First-principles data

Se1 Te1 Zr1 (space group F-43m) was studied in PET-OMAD-S (machine-learned potential), where its bulk modulus equals 34 GPa.

Pb1 Se2 Te2 Zn3 (space group Cm) was studied in HSE06, where its computed smallest direct gap equals 1.977 eV.

Re2 S2 Se1 Te1 (space group P3m1) was studied in TM, where its density of states within about 0.2 eV of the Fermi level equals 0.702 states/eV per atom.

stannite CuZn2InS4 (uniaxial strain ∥ [110]: +1.6%) was studied in HSE06, where its lowest optical phonon at the zone centre (negative if imaginary) equals 82.19 cm⁻¹.

CoAu2AgIn (space group P3m1) was studied in r2SCAN+rVV10, where its volume equals 18.6 Å³ per atom.

K2ZnGeCl6 (space group R3) was studied in r2SCAN+SOC, where its computed band gap equals 4.06 eV.

calcium trisulfide (CaS3) (space group Aea2) (-0.75% isotropic strain within the (001) plane) was studied in HSE06, where its computed band gap equals 1.92 eV.

the Nb-Cu-Ni compound NbCuNi6 (space group Cmmm) ((001) in-plane biaxial strain of -3%, no out-of-plane cell relaxation) was studied in r2SCAN (remark: without LO-TO splitting), where its highest zone-center phonon equals 323 cm⁻¹.

Cl2 Cs2 I2 Sn1 (space group I4/mmm) (+0.8% isotropic strain within the (100) plane) was studied in HSE06 (remark: without LO-TO splitting), where its highest zone-center phonon equals 112 cm⁻¹.

Within r2SCAN, lithium niobate-type magnesium titanate is found to have a hole mass (harmonic mean over directions) of 1.980 m_e.

Within rev-vdW-DF2, ordered PbGe0.5Sn0.5 (space group R-3m) is found to have a density of states within about 0.2 eV of the Fermi level of 0.230 states/eV per atom.

Within r2SCAN+SOC, Cs2Cd2SPo2 (space group C2/m) is found to have an electron effective mass of 0.16 electron masses.